Calculated properties

With HSE06 on r²SCAN geometries, we obtain for an H atom (neighbours Zn at 1.68 Å (which has 3 O), Zn at 1.70 Å (3 O); nearest O at 2.22 and 2.37 Å; H at 2.27 Å) at an O vacancy holding two H (charge +1; as two H on metals; the missing O was bonded to 1 In and 3 Zn; nearest metals Zn at 1.8 Å, Zn at 1.9 Å, Zn at 2.1 Å, In at 2.6 Å and Ga at 3.2 Å) in amorphous mixed oxide of indium, gallium and zinc in the atomic proportions 1:1:4 (remark: a learned potential made the glass; this form is never the stable one in HSE06) an isotropic ¹H hyperfine coupling of 645 MHz, a principal ¹H hyperfine value (smallest in size) of 643 MHz, a principal ¹H hyperfine value (middle in size) of 646 MHz and a principal ¹H hyperfine value (largest in size) of 647 MHz.
With HSE06 on r²SCAN geometries, we obtain for an H atom (neighbours Ga at 1.57 Å (which has 4 O); nearest O at 2.47 and 2.63 Å) at an O vacancy holding one H (charge 0; as H on metal; the missing O was bonded to 2 Ga; nearest metals Ga at 1.8 Å, Ga at 2.5 Å, Zn at 2.7 Å, Ga at 2.8 Å and Zn at 3.0 Å) in amorphous mixed oxide of indium, gallium and zinc in the atomic proportions 1:4:1 (remark: not checked against measurements; a learned potential made the glass; this form is never the stable one in HSE06) an isotropic ¹H hyperfine coupling of 6.4 MHz, a principal ¹H hyperfine value (smallest in size) of 4.8 MHz, a principal ¹H hyperfine value (middle in size) of 5.0 MHz and a principal ¹H hyperfine value (largest in size) of 9.3 MHz.
Calculations on an H atom (neighbours Ga at 1.66 Å (which has 3 O), Zn at 1.96 Å (2 O), Zn at 2.04 Å (4 O); nearest O at 2.66 and 2.67 Å) at an O vacancy holding one H (charge 0; as H on metal; the missing O was bonded to 1 Ga and 2 Zn; nearest metals Zn at 1.9 Å, Ga at 1.9 Å, Zn at 2.2 Å, Ga at 2.8 Å and Zn at 2.9 Å) in InGaZnO4 in the amorphous phase with HSE06 on r²SCAN geometries (remark: not checked against measurements; a learned potential made the glass; the structure isn't a minimum in HSE06; this form is never the stable one in HSE06) yield an isotropic ¹H hyperfine coupling of 48.4 MHz, a principal ¹H hyperfine value (smallest in size) of 41.9 MHz, a principal ¹H hyperfine value (middle in size) of 43.0 MHz and a principal ¹H hyperfine value (largest in size) of 60.4 MHz.
With r²SCAN, we obtain for an H that isn't a hydroxyl's at an O vacancy holding one H (charge 0; with one electron trapped on metals) in amorphous mixed oxide of indium, gallium and zinc in the atomic proportions 1:3:6 (remark: not checked against measurements; a learned potential made the glass; such forms are almost never the stable ones; some sites may ionize in a larger cell) an isotropic ¹H hyperfine coupling (mean over 14 sites) of 75 MHz, an isotropic ¹H hyperfine coupling (lowest of 14 sites) of 3 MHz, an isotropic ¹H hyperfine coupling (highest of 14 sites) of 231 MHz, a scatter (1σ) of the isotropic ¹H hyperfine coupling (over 14 sites) of 81 MHz, an isotropic ¹H hyperfine coupling (mean over the 5 sites where it's bonded to 1 Ga and 1 Zn) of 69 MHz and an isotropic ¹H hyperfine coupling (mean over the 3 sites where it's bonded to 1 Ga and 2 Zn) of 75 MHz.
Calculations on an H atom (neighbours Ga at 1.68 Å (which has 4 O), Zn at 1.82 Å (4 O); nearest O at 2.50 and 2.60 Å) at an O vacancy holding one H (charge 0; as H on metal; the missing O was bonded to 2 Ga and 1 Zn; nearest metals Ga at 1.9 Å, Ga at 2.0 Å, Zn at 2.3 Å, Ga at 3.2 Å and Ga at 3.3 Å) in amorphous ternary oxide containing gallium and zinc in a mole ratio of 5 to 1 with HSE06 on r²SCAN geometries (remark: not checked against measurements; a learned potential made the glass; it may ionize in a larger cell; this form is never the stable one in HSE06) yield an isotropic ¹H hyperfine coupling of 68 MHz, a principal ¹H hyperfine value (smallest in size) of 61.1 MHz, a principal ¹H hyperfine value (middle in size) of 62.9 MHz and a principal ¹H hyperfine value (largest in size) of 79.9 MHz.
With HSE06 on r²SCAN geometries, we obtain for an H that isn't a hydroxyl's at interstitial H (charge 0; with a neutral H atom or a hole on O) in amorphous mixed oxide of indium, gallium and zinc in the atomic proportions 5:1:6 (remark: a learned potential made the glass; such forms are almost never the stable ones; most sites ionize in HSE06) an isotropic ¹H hyperfine coupling (mean over 10 sites) of 717 MHz, an isotropic ¹H hyperfine coupling (lowest of 10 sites) of 392 MHz, an isotropic ¹H hyperfine coupling (highest of 10 sites) of 890 MHz and a scatter (1σ) of the isotropic ¹H hyperfine coupling (over 10 sites) of 157 MHz.
With r²SCAN, we obtain for an H atom (neighbours Ga at 1.63 Å (which has 4 O), Zn at 1.86 Å (4 O); nearest O at 2.52 and 2.54 Å) at an O vacancy holding one H (charge 0; as H on metal; the missing O was bonded to 2 Ga and 1 Zn; nearest metals Zn at 1.8 Å, Ga at 1.9 Å, Zn at 2.5 Å, Ga at 2.8 Å and Ga at 3.3 Å) in amorphous ternary oxide containing gallium and zinc in a mole ratio of 1 to 1 (remark: not checked against measurements; a learned potential made the glass; this form is never the stable one in HSE06) an isotropic ¹H hyperfine coupling of 7.2 MHz, a principal ¹H hyperfine value (smallest in size) of 6.1 MHz, a principal ¹H hyperfine value (middle in size) of 6.2 MHz and a principal ¹H hyperfine value (largest in size) of 9.3 MHz.
With LAK on r²SCAN geometries, we obtain for an H atom (neighbours Ga at 2.18 Å (which has 4 O); nearest O at 2.31 and 2.44 Å) with the most spin in its sphere at interstitial H (charge 0; as H on metal; nearest metals Ga at 2.2 Å, In at 2.8 Å, Ga at 2.8 Å, Ga at 3.0 Å and Ga at 3.1 Å) in amorphous In-Ga oxide (In:Ga = 1:5) (remark: a learned potential made the glass; the structure isn't a minimum in HSE06; this form is never the stable one in HSE06) an isotropic ¹H hyperfine coupling of 1292 MHz, a principal ¹H hyperfine value (smallest in size) of 1288 MHz, a principal ¹H hyperfine value (middle in size) of 1289 MHz and a principal ¹H hyperfine value (largest in size) of 1299 MHz.
With r²SCAN, we obtain for an H atom (neighbours Ga at 1.58 Å (which has 3 O), Zn at 1.92 Å (3 O); nearest O at 2.53 and 2.62 Å) at an O vacancy holding one H (charge 0; as H on metal; the missing O was bonded to 2 Ga and 1 Zn; nearest metals Ga at 1.9 Å, Ga at 2.0 Å, Zn at 2.1 Å, Ga at 2.6 Å and Zn at 3.1 Å) in amorphous Ga-Zn oxide (Ga:Zn = 2:1) (remark: not checked against measurements; a learned potential made the glass; this form is never the stable one in HSE06) an isotropic ¹H hyperfine coupling of 6.5 MHz, a principal ¹H hyperfine value (smallest in size) of 5.5 MHz, a principal ¹H hyperfine value (middle in size) of 5.7 MHz and a principal ¹H hyperfine value (largest in size) of 8.3 MHz.
With HSE06 on r²SCAN geometries, we obtain for an H atom (neighbours Ga at 1.55 Å (which has 3 O); nearest O at 2.81 and 2.82 Å) at an O vacancy holding two H (charge +1; as two H on metals; the missing O was bonded to 1 In and 2 Ga; nearest metals Ga at 1.8 Å, In at 2.4 Å, In at 3.1 Å, Ga at 3.3 Å and Ga at 3.4 Å) in amorphous In-Ga oxide (In:Ga = 1:2) (remark: a learned potential made the glass; this form is never the stable one in HSE06) an isotropic ¹H hyperfine coupling of 18.5 MHz, a principal ¹H hyperfine value (smallest in size) of 16.2 MHz, a principal ¹H hyperfine value (middle in size) of 16.7 MHz and a principal ¹H hyperfine value (largest in size) of 22.7 MHz.
Calculations on an H atom (neighbours Zn at 1.75 Å (which has 4 O), In at 2.10 Å (4 O); nearest O at 2.29 and 2.43 Å) at interstitial H (charge 0; as H on metal; nearest metals Zn at 1.7 Å, In at 2.1 Å, In at 3.0 Å, In at 3.1 Å and In at 3.2 Å) in amorphous ternary oxide containing indium and zinc in a mole ratio of 5 to 1 with r²SCAN (remark: a learned potential made the glass; the structure isn't a minimum in HSE06; this form is never the stable one in HSE06) yield an isotropic ¹H hyperfine coupling of 635 MHz, a principal ¹H hyperfine value (smallest in size) of 634 MHz, a principal ¹H hyperfine value (middle in size) of 635 MHz and a principal ¹H hyperfine value (largest in size) of 636 MHz.
Calculations on an H atom (neighbours Zn at 1.68 Å (which has 3 O), Zn at 1.85 Å (4 O); nearest O at 2.51 and 2.54 Å) with the most spin in its sphere at interstitial H (charge 0; as H on metal; nearest metals Zn at 1.7 Å, Zn at 1.9 Å, Ga at 2.9 Å, Zn at 3.6 Å and Ga at 3.7 Å) in amorphous ternary oxide containing gallium and zinc in a mole ratio of 1 to 2 with LAK on r²SCAN geometries (remark: a learned potential made the glass; the structure isn't a minimum in HSE06; this form is never the stable one in HSE06) yield an isotropic ¹H hyperfine coupling of 633 MHz, a principal ¹H hyperfine value (smallest in size) of 631 MHz, a principal ¹H hyperfine value (middle in size) of 633 MHz and a principal ¹H hyperfine value (largest in size) of 635 MHz.